Simulation summary

Crystal & Symmetry & System & Method & Remark & Result \\
\hline
NbZnGa(100) surface & P4/nmm & t_film = 5.5 Å & HSE06 & doubtful & density of states within about 0.2 eV of the Fermi energy 0.471 states/eV per atom \\
TaNbCSe2 & P3m1 & sheet, 3 layers & rev-vdW-DF2 & doubtful & energy of cleavage 0.48 J m⁻² \\